Compound, Case, Functional, Remark, Gibbs energy of reaction at 25 °C [kJ/mol]
the aqueous reaction H3PO4 + Hf(OH)3(OHfF(OH)2) → P(O)(OH)2(OHfF(OH)2) + Hf(OH)4, "undissociated molecules at 1 mol/L in pure water, no explicit solvent", PBE0-D3(BJ)/SMD//B3LYP-D4, checked against only a few measurements, -13.7